When the Σ13 (111) twist grain boundary in diamond-cubic Si is calculated with r2SCAN (remark: from thin grains and few k-points, so it can be tenths of an eV off), the highest occupied level relative to the bulk VBM is -0.12 eV and the lowest unoccupied level relative to the bulk CBM is 0.15 eV.